Calculated properties

r2SCAN gives tetragonal CaIr2Ge2 (I4/mmm) a ΔHf of -0.73 eV per atom.

r2SCAN predicts that monoclinic Ba3Mg2ZnCu6 (C2/m) has a mass density of 5.229 g/cm^3, a mean nearest-neighbour distance of 2.687 Å, a cell length a of 7.727 Å, a cell parameter along the b axis of 13.41 Å, a c lattice constant of 6.117 Å and an angle β between the conventional lattice vectors a and c of 114.6 degrees.

PBEsol predicts that KInF2Cl2 (P4/mmm) has an atomic volume of 23.6 Å^3/atom.

r2SCAN gives rhombohedral Zr2PdN (R3m) a computed E_gap of 0.00 eV.

r2SCAN predicts that ZnHfO3 (R-3) has an εs of 19.7.

HSE06 predicts that B4P2AsSb (P-4m2) has a bulk modulus of 148 GPa.

OFR2 gives CoNi2Ga3 (P4/mmm) (at 4 GPa) an atomic volume of 11.4 Å^3/atom.

AM05 predicts that Ag3BiSe4 (P-43m) (remark: without LO-TO splitting) has an ω_max(Γ) of 175 cm⁻¹.

HSE06 gives hexagonal MnAu5 (P-62m) (under 6 GPa pressure) a total magnetic moment per atom of 0.76 Bohr magnetons per atom.

PBEsol gives tetragonal NbVPd2 (P4/mmm) a frequency of the lowest Γ-point optical mode (negative values denote imaginary frequencies) of 116.8 cm⁻¹.

SG4 predicts that K3TeH (Pm-3m) has an atomic volume of 29.9 Å^3/atom.

HSE06 predicts that rhombohedral Ag3NO3Se (R3c) has a computed E_gap of 2.03 eV.

BEEF-vdW predicts that cubic Y3InN (Pm-3m) has a frequency of the lowest Γ-point optical mode (negative values denote imaginary frequencies) of 112.5 cm⁻¹.

optPBE-vdW gives TiWNiAl (F-43m) a density of electronic states g(E) within roughly 0.2 eV on either side of the Fermi level of 1.312 states/eV per atom, a mean carrier speed at the Fermi energy of 2.086 10⁵ m/s, a Hill shear modulus of 41.78 GPa, a polycrystalline Young's modulus (Hill) of 115.4 GPa, an elastic constant C11 of 201.3 GPa and an elastic constant C12 of 142.8 GPa.

PET-MAD-S 1.6 (machine-learned potential) predicts that orthorhombic In3BP4 (Pmm2) has an atomic volume of 21.5 Å^3/atom.

PET-MAD-S 1.6 (machine-learned potential) predicts that ScPdAg (Cmcm) (+3% shear strain between [010] and [100]) has an E_strain of 2.754 meV atom⁻¹ and a shear stress of 1.643 GPa.